At the r2SCAN-D4//ωB97X-D3(BJ) level, the gas-phase dissociative electron attachment e⁻ + SeS → Se⁻ + S (remark: not checked against measurements) shows a thermochemical reaction threshold ΔE(0 K) of 2.09 eV.
At the TASK on r2SCAN+rVV10 geometries level, a shorted capacitor of tetragonal (P4mm) PbZr0.5Ti0.5O3 (001) between Ag(001) electrodes (17 cation planes thick, ending in PbO, ordered alloy, fcc Ag strained to fit the film, single domain) (remark: the same calculation in r2SCAN+rVV10 missed its lab check; an interface reacted; includes any change in the interface's bonding) shows a Δφ$_{Bn}$ on switching P from pointing toward the electrode to pointing away from it of 0.37 eV.
According to r2SCAN, hydrogen interstitial (H_i) in amorphous Ga-Zn oxide with Ga:Zn = 1:2 (charge -1, hydroxyl O bonded to Zn at 2.00 and 2.06 Å and Ga at 2.12 Å, next O at 1.68 Å from H) (remark: a learned potential made the glass; this method's wavenumbers just missed their lab check) has a harmonic ν(O-H) of 3119 cm-1, an O–H distance of 0.996 Å and a Bader charge of H of 0.62 e.
According to transition-state theory on ωB97M-V//r2SCAN+rVV10, the reaction C6H4N3* + H2 → benzotriazole + H* at a full inhibitor layer of benzotriazole (bound by benzotriazole + NH2* → C6H4N3* + NH3; 3.4 per nm²) on a-Si$_3$N$_4$ surface bearing 4.3 NH$_2$ groups and 4.3 NH groups per nm² (1.16 nm² supercell, gas pressure 10 Pa) (remark: r2SCAN+rVV10 missed its lab check on layers' densities and losses; its edge-sharing tetrahedra may be unusually reactive; one patch of a glass that a learned potential made; the loss may only thin the layer; the slab has a lower form) has a log10 of the net turnover frequency in s⁻¹ at 150 °C, neglecting competing reactions of -27.4, a log10 of the net turnover frequency in s⁻¹ at 250 °C, neglecting competing reactions of -21.7, a log10 of the net turnover frequency in s⁻¹ at 350 °C, neglecting competing reactions of -17.9 and a log10 of the net turnover frequency in s⁻¹ at 450 °C, neglecting competing reactions of -15.1.
At the transition-state theory on r2SCAN+rVV10 level, (1,3-cyclohexadiene)(p-cymene)ruthenium adsorbed on a full inhibitor layer of acetic acid (bound by AcOH → C2H3O2* + ½ H2; 7.6 per nm²) on bare Ru(0001) (1.57 nm² cell, gas at 10 Pa) (remark: not checked against measurements; with estimated vibrations) shows a log10 of the equilibrium fractional coverage by the intact molecule at 250 °C, ignoring reactions of -10.3.
According to PBEsol, polar orthorhombic (Pca21) ZrO2 with Ce on 12.5% of the cation sites ((111) film at -2% biaxial strain, one quasi-random Zr28Ce4O64 cell) (remark: not checked against measurements) has a mean static dielectric constant at fixed strain of 29.5, an ε$_{zz}$^S (static, z along the film normal) of 30.1, a one third of the trace of the optical dielectric tensor of 5.82, a static dielectric constant along the long a axis at fixed strain of 23.8, a static relative permittivity ε$_r$ along the b axis at constant strain of 29.7 and an ε$_{33}$^S (static, polar axis c) of 35.1.
According to LAK on r2SCAN geometries, an O atom (bonded to 1 In, 1 Ga and 1 Zn; 2.82 Å from the defect) at an O vacancy holding two H (charge 0; as two H on metals; the missing O was bonded to 1 In, 1 Ga and 1 Zn; nearest metals Zn at 2.6 Å, In at 2.6 Å, Ga at 2.7 Å, Zn at 2.9 Å and Zn at 3.2 Å) in InGaZnO$_4$ (amorphous, low density, 5.53 g/cm³) (remark: such values missed their lab check; a learned potential made the glass) has a nuclear quadrupole coupling constant C_Q of ¹⁷O of 4.50 MHz.
At the r2SCAN level, an O atom (bonded to 2 Ga and 1 Zn; 2.47 Å from the defect) at an O vacancy (charge +2; the missing O was bonded to 1 In and 3 Ga; nearest metals Ga at 2.2 Å, In at 2.3 Å, Ga at 2.5 Å, Ga at 2.6 Å and Ga at 3.0 Å) in amorphous indium gallium zinc oxide with an atomic ratio of In:Ga:Zn = 1:3:2 (remark: not checked against measurements; a learned potential made the glass; without the cell's charged background, about 0.2 eV higher per unit of positive charge; with the core hole its sign may differ) shows an initial-state O 1s core-level shift (CLS) from the mean O binding energy in the defect-free film of 0.11 eV and an initial-state oxygen 1s core-electron binding energy minus that of the same atom without the defect of 0.23 eV.
At the RPBE on rev-vdW-DF2 geometries level, one rhodium atom on an unsupported, defect-free monolayer of 1H-TaS$_2$ (remark: not checked against measurements; a trap on the path costs more to leave) shows an E$_b$ for penetration through the sheet, from the landing site of 2.47 eV.
According to harmonic transition-state theory on optB88-vdW//rev-vdW-DF2, the reaction SiI3CH3* → SiI2CH3* + I* on Si-terminated TiSi(210) (axes b < c < a) (remark: the same calculation in rev-vdW-DF2 missed its lab check on barriers; the saddle is mainly another motion than the bond's breaking) has a log10(k$_{rev}$/s⁻¹) at 300 °C, per site at unit coverages of 4.6 and a log10 of the reactive sticking coefficient at 300 °C of 0.0.
At the ωB97M-V//ωB97X-D3(BJ) level, gaseous SiEt(NMe2)2 (name: bis(dimethylamido)(ethyl)silicon) shows a weight of Si-centered 3p orbitals in the relaxed anion's excess-electron orbital of 48 %, a weight of Si-centered 3s orbitals in the relaxed anion's excess-electron orbital of 18 %, a weight of N-centered 2p orbitals in the relaxed anion's excess-electron orbital of 16 %, a weight of C-centered 2p orbitals in the relaxed anion's excess-electron orbital of 7 %, a weight of H-centered 1s orbitals in the relaxed anion's excess-electron orbital of 6 % and a root-mean-square orbital radius r$_{rms}$ of the excess electron (relaxed anion) of 2.0 Å.
At the r2SCAN+rVV10 level, the band of the Si-H stretch of SiH bonded to Ge and two Si (one mode per cell) at the reacting site after the step H* + H* → H2(g) (at two bonded surface atoms (Ge-H and Ge-H)) on H-covered Si(110) (1.3 nm² cell) (remark: not checked against measurements; this method's intensities are noisy on Si and Ge, and weak ones by twofold or more; the product may have lower forms) shows a surface-normal component of the infrared intensity per cell of 11 km/mol.